Computed values

Tl2SiSe3 (space group P-1, triclinic), biaxially strained by -2.4% in the (001) plane by r²SCAN → lowest q = 0 optical phonon frequency ν_opt (minus sign if imaginary) 25.54 cm⁻¹
Ru3AlNi2 (space group P3m1) by HSE06 → lowest q = 0 optical phonon frequency ν_opt (minus sign if imaginary) 83.35 cm⁻¹